Computed values

HgCd3S2Te2 (P3m1), uniaxial strain ∥ [0001]: -1% by N12 → lowest optical phonon frequency at Γ (imaginary shown as negative) 20.48 cm^-1
chalcopyrite AIS (I-42d), uniaxial strain ∥ [100]: +1% by DFT-r2SCAN → lowest optical phonon frequency at Γ (imaginary shown as negative) 31.10 cm^-1
potassium niobium oxide (Amm2) by DFT-PBEsol → lowest optical phonon frequency at Γ (imaginary shown as negative) -47.16 cm^-1, orientationally averaged electronic relative permittivity εr,∞ 5.550, n∞ (orientational average) 2.356 [experiment: electronic permittivity = 4.69, refractive index = 2.2 (single crystal, at 633 nm)]
In6PN4Sb (P3m1) by DFT-PBEsol → lowest optical phonon frequency at Γ (imaginary shown as negative) 17.35 cm^-1
ZnPbRb2F6 (Fm-3m), under 2.5 GPa pressure by DFT-r2SCAN → lowest optical phonon frequency at Γ (imaginary shown as negative) -62.82 cm^-1, orientationally averaged electronic relative permittivity εr,∞ 2.567, n∞ (orientational average) 1.602, signed birefringence (nε − nω) 0.000
RbLiZnF6 (P312), -0.75% uniaxial strain along [0001] by PET-OMAD-S (machine-learned potential) → lowest optical phonon frequency at Γ (imaginary shown as negative) 66.28 cm^-1
BiTaO4 (I41/a) by r2SCAN+D3(BJ)-ATM → lowest optical phonon frequency at Γ (imaginary shown as negative) 58.82 cm^-1, orientationally averaged electronic relative permittivity εr,∞ 5.481, n∞ (orientational average) 2.341, signed birefringence (nε − nω) -0.097
CaKCsH4 (I4mm) by DFT-PBEsol → lowest optical phonon frequency at Γ (imaginary shown as negative) 58.03 cm^-1, orientationally averaged electronic relative permittivity εr,∞ 3.237, n∞ (orientational average) 1.799, signed birefringence (nε − nω) -0.018
titanium monophosphide (P-6m2) by MACE-MPA-0 (machine-learned potential) → lowest optical phonon frequency at Γ (imaginary shown as negative) 233.8 cm^-1
MgZn3S2Se2 (R3m) by DFT-r2SCAN → lowest optical phonon frequency at Γ (imaginary shown as negative) -93.02 cm^-1
GaAl5P6 (P-4m2), at 2 GPa by DFT-PBEsol → lowest optical phonon frequency at Γ (imaginary shown as negative) 76.28 cm^-1, lattice thermal conductivity at room temperature, averaged over x, y and z 42.30 W/mK, phonon thermal conductivity perpendicular to the c-axis at room temperature 47.53 W/mK, lattice thermal conductivity in the c direction at room temperature 31.84 W/mK, orientation-averaged phonon thermal conductivity at room temperature for isotopically pure material 42.79 W/mK
CsNaCl2 (P4/nmm) by MACE-MPA-0+D3(BJ) (machine-learned potential) → lowest optical phonon frequency at Γ (imaginary shown as negative) 31.08 cm^-1
Zr4Zn3In (P4/mmm) by DFT-HSE06 → lowest optical phonon frequency at Γ (imaginary shown as negative) 105.4 cm^-1
CuRu3Ti4 (Pmmm), in the unit cell of Ti4Co3Cu by PET-OMat-S (machine-learned potential) → lowest optical phonon frequency at Γ (imaginary shown as negative) 74.28 cm^-1
Ni2PdW (I-4m2) by DFT-PBEsol → lowest optical phonon frequency at Γ (imaginary shown as negative) 153.6 cm^-1
PdTi8 (I4/mmm) by PET-MAD-S 1.6 (machine-learned potential) → lowest optical phonon frequency at Γ (imaginary shown as negative) -113.0 cm^-1
Hg3ZnTe4 (Amm2) by Stillinger-Weber (force field) → lowest optical phonon frequency at Γ (imaginary shown as negative) 39.62 cm^-1
HgZn7S6Te2 (P3m1) by DFT-r2SCAN → lowest optical phonon frequency at Γ (imaginary shown as negative) 21.47 cm^-1, lattice thermal conductivity at room temperature, averaged over x, y and z 3.408 W/mK, phonon thermal conductivity perpendicular to the c-axis at room temperature 4.278 W/mK, orientation-averaged phonon thermal conductivity at room temperature for isotopically pure material 3.503 W/mK
Al6BAs7 (R3m) by PET-OMat-S (machine-learned potential) → lowest optical phonon frequency at Γ (imaginary shown as negative) 40.29 cm^-1, lattice thermal conductivity at room temperature, averaged over x, y and z 19.15 W/mK, phonon thermal conductivity perpendicular to the c-axis at room temperature 19.71 W/mK, lattice thermal conductivity in the c direction at room temperature 18.02 W/mK, orientation-averaged phonon thermal conductivity at room temperature for isotopically pure material 19.16 W/mK
CsInBr3 (Imm2), -1.5% biaxial strain in the (001) plane by DFT-PBEsol → lowest optical phonon frequency at Γ (imaginary shown as negative) 22.86 cm^-1, orientationally averaged electronic relative permittivity εr,∞ 3.137, n∞ (orientational average) 1.771
Hf3C2P (P-3m1) by DFT-r2SCAN → lowest optical phonon frequency at Γ (imaginary shown as negative) 101.0 cm^-1
AgLaCoAl2 (P4/mmm) by SevenNet-l3i5 (machine-learned potential) → lowest optical phonon frequency at Γ (imaginary shown as negative) -118.4 cm^-1
Pd5Mg (Cmmm), under biaxial strain of +2.4% in the (001) plane by DFT-HSE06 → lowest optical phonon frequency at Γ (imaginary shown as negative) 105.7 cm^-1
AlAgZr (P-6m2), uniaxial strain ∥ [0001]: -0.75% by DFT-r2SCAN → lowest optical phonon frequency at Γ (imaginary shown as negative) 109.8 cm^-1
CrCu2S4 (I-42m) by rVV10 → lowest optical phonon frequency at Γ (imaginary shown as negative) 90.22 cm^-1
3R-copper gallium oxide, under biaxial strain of +1% in the (10-10) plane by DFT-r2SCAN → lowest optical phonon frequency at Γ (imaginary shown as negative) 132.3 cm^-1
GaIn3N2As2 (Cm), under biaxial strain of +1% in the (010) plane by DFT-PBEsol → lowest optical phonon frequency at Γ (imaginary shown as negative) 44.82 cm^-1
wurtzite zinc(II) oxide, under biaxial strain of -2% in the (10-10) plane by Tersoff (force field) → lowest optical phonon frequency at Γ (imaginary shown as negative) 156.5 cm^-1
indium monosulfide (R-3m) by r2SCAN+rVV10 → lowest optical phonon frequency at Γ (imaginary shown as negative) 47.80 cm^-1, lattice thermal conductivity at room temperature, averaged over x, y and z 10.59 W/mK, phonon thermal conductivity perpendicular to the c-axis at room temperature 14.82 W/mK, lattice thermal conductivity in the c direction at room temperature 2.131 W/mK, orientation-averaged phonon thermal conductivity at room temperature for isotopically pure material 10.68 W/mK
AlGa2BSb4 (P3m1) by DFT-PBEsol → lowest optical phonon frequency at Γ (imaginary shown as negative) 35.40 cm^-1
infinite-layer CuSrO2 (P4/mmm), under biaxial strain of +0.8% in the (001) plane by DFT-r2SCAN → lowest optical phonon frequency at Γ (imaginary shown as negative) 151.3 cm^-1
Ga2NP (R3m) by SevenNet-0 (machine-learned potential) → lowest optical phonon frequency at Γ (imaginary shown as negative) 58.70 cm^-1